Computed values

CaZnSbCl [P$\bar{3}$m1], temperature: 300 by Boltzmann equation in PET-MAD, on a structure that the potential relaxed and DFT didn't → free path beyond which half of the heat is carried at 300 K by the Boltzmann equation in a learned potential 30.0 nm